Calculated properties

r2SCAN-D4//ωB97X-D3(BJ) run on reaction RhO₃(g) → RhO₂(g) + O(g) (remark: not checked against measurements; the double hybrid and the other functionals disagree) finished: bond dissociation energy at 0 K = 3.74 eV
ωB97M-V//ωB97X-D3(BJ) run on the gas-phase dissociation Sn(hmds)2 → Sn(hmds) + hmds, hmds: bis(trimethylsilyl)amido (remark: not checked against measurements) finished: bond dissociation energy at 0 K = 3.40 eV
r2SCAN-D4//ωB97X-D3(BJ) run on gas-phase dissociation PH2(NEtMe) → PH2 + NEtMe (remark: not checked against measurements) finished: bond dissociation energy at 0 K = 2.45 eV
ωB97M-V//ωB97X-D3(BJ) run on gas-phase dissociation Si(SiMe3)Cl2 → Si(SiMe3)Cl + Cl (remark: not checked against measurements) finished: bond dissociation energy at 0 K = 3.67 eV
ωB97M-V//ωB97X-D3(BJ) run on BH(CO) → BH + CO (gas phase) (remark: not checked against measurements) finished: bond dissociation energy at 0 K = 1.92 eV
CCSD(T)//ωB97X-D3(BJ) run on Nb(NH₂) → Nb + NH₂ (gas phase) (remark: not checked against measurements) finished: bond dissociation energy at 0 K = 3.91 eV
ωB97M-V//ωB97X-D3(BJ) run on gas-phase dissociation WCl5(OMe2) → WCl5 + Me2O (remark: not checked against measurements) finished: bond dissociation energy at 0 K = 0.85 eV
CCSD(T)//ωB97X-D3(BJ) run on reaction LaHCl₂(g) → LaCl₂(g) + H(g) (remark: not checked against measurements) finished: bond dissociation energy at 0 K = 2.90 eV
B2GP-PLYP-D3(BJ)//ωB97X-D3(BJ) run on BCl₂(O₂CH) → BCl₂ + O₂CH (gas phase) (remark: not checked against measurements) finished: bond dissociation energy at 0 K = 5.70 eV
ωB97M-V//ωB97X-D3(BJ) run on gas-phase dissociation TaCl2(OEt) → TaCl2 + OEt (remark: not checked against measurements; spin-contaminated; a ground state's spin is unsure; a structure keeps a stray imaginary mode) finished: bond dissociation energy at 0 K = 5.15 eV
B2GP-PLYP-D3(BJ)//ωB97X-D3(BJ) run on gas-phase dissociation Rh(Me-amd)(CO) → Rh(Me-amd) + CO, Me-amd: N,N'-dimethylacetamidinato (remark: not checked against measurements; a ground state's spin is unsure; spin-contaminated) finished: bond dissociation energy at 0 K = 2.74 eV
PBE0-D3(BJ)//ωB97X-D3(BJ) run on the gas-phase dissociation BrF2 → BrF + F (remark: not checked against measurements) finished: bond dissociation energy at 0 K = 1.43 eV
B2GP-PLYP-D3(BJ)//ωB97X-D3(BJ) run on reaction CHBr₂(g) → CBr₂(g) + H(g) (remark: not checked against measurements) finished: bond dissociation energy at 0 K = 3.74 eV
ωB97M-V//ωB97X-D3(BJ) run on MnI(CO) → MnI + CO (gas phase) (remark: not checked against measurements) finished: bond dissociation energy at 0 K = 0.64 eV
r2SCAN-D4//ωB97X-D3(BJ) run on the gas-phase dissociation SeH(NHMe) → SeH + NHMe (remark: not checked against measurements) finished: bond dissociation energy at 0 K = 2.01 eV
PBE0-D3(BJ)//ωB97X-D3(BJ) run on the gas-phase dissociation Sn(NMe2) → Sn + NMe2 (remark: not checked against measurements; an atom's spin-orbit lowering may be too small) finished: bond dissociation energy at 0 K = 2.45 eV
B2GP-PLYP-D3(BJ)//ωB97X-D3(BJ) run on gas-phase dissociation SnH3(OMe) → SnH3 + OCH3 (remark: not checked against measurements) finished: bond dissociation energy at 0 K = 3.31 eV
r2SCAN-D4//ωB97X-D3(BJ) run on Mn(CO)₄ → Mn(CO)₃ + CO (gas phase) (remark: not checked against measurements; a ground state's spin is unsure) finished: bond dissociation energy at 0 K = 1.67 eV
CCSD(T)//ωB97X-D3(BJ) run on reaction RhH₂Cl(g) → RhHCl(g) + H(g) (remark: not checked against measurements; a species has a lower, rearranged form) finished: bond dissociation energy at 0 K = 2.81 eV
B2GP-PLYP-D3(BJ)//ωB97X-D3(BJ) run on reaction HfF₄(C₂H₄)(g) → HfF₃(C₂H₄)(g) + F(g) (remark: not checked against measurements) finished: bond dissociation energy at 0 K = 6.13 eV
CCSD(T)//ωB97X-D3(BJ) run on gas-phase dissociation B(vinyl)2 → B(vinyl) + C2H3 (remark: not checked against measurements) finished: bond dissociation energy at 0 K = 3.83 eV
r2SCAN-D4//ωB97X-D3(BJ) run on gas-phase dissociation SiBr(NMe2)3 → Si(NMe2)3 + Br (remark: not checked against measurements) finished: bond dissociation energy at 0 K = 4.25 eV
PBE0-D3(BJ)//ωB97X-D3(BJ) run on gas-phase dissociation CrMe2 → CrMe + CH3 (remark: not checked against measurements) finished: bond dissociation energy at 0 K = 1.94 eV
PBE0-D3(BJ)//ωB97X-D3(BJ) run on the gas-phase dissociation Fe(C4H6)(CO) → Fe(CO) + 1,3-C4H6, ligand: butadiene (remark: not checked against measurements; a ground state's spin is unsure) finished: bond dissociation energy at 0 K = 2.27 eV
PBE0-D3(BJ)//ωB97X-D3(BJ) run on dimer-to-monomer reaction (MgBr₂)2 → MgBr₂ + MgBr₂ in the vapor phase (remark: not checked against measurements) finished: bond dissociation energy at 0 K = 1.67 eV
ωB97M-V//ωB97X-D3(BJ) run on the gas-phase dissociation InMe(OSiMe3) → In(OSiMe3) + CH3 (remark: not checked against measurements) finished: bond dissociation energy at 0 K = 0.57 eV
PBE0-D3(BJ)//ωB97X-D3(BJ) run on gas-phase dissociation GeCl3(OMe) → GeCl3 + OCH3 (remark: not checked against measurements) finished: bond dissociation energy at 0 K = 3.40 eV
ωB97M-V//ωB97X-D3(BJ) run on reaction GeH₂(CF₃)(g) → GeH(CF₃)(g) + H(g) (remark: not checked against measurements) finished: bond dissociation energy at 0 K = 2.23 eV
B2GP-PLYP-D3(BJ)//ωB97X-D3(BJ) run on reaction TaOCl(g) → TaCl(g) + O(g) (remark: not checked against measurements; a ground state's spin is unsure; lacks the spin-orbit correction; spin-contaminated) finished: bond dissociation energy at 0 K = 8.41 eV
r2SCAN-D4//ωB97X-D3(BJ) run on the gas-phase dissociation W(CO)4(OH2) → W(CO)3(OH2) + CO (remark: not checked against measurements) finished: bond dissociation energy at 0 K = 2.09 eV
B2GP-PLYP-D3(BJ)//ωB97X-D3(BJ) run on reaction CH₃CCl₃(g) → CCl₃CH₂(g) + H(g), parent molecule: 1,1,1-trichloroethane (remark: not checked against measurements) finished: bond dissociation energy at 0 K = 4.31 eV
PBE0-D3(BJ)//ωB97X-D3(BJ) run on reaction CHBrI₂(g) → CHI₂(g) + Br(g) (remark: not checked against measurements) finished: bond dissociation energy at 0 K = 2.44 eV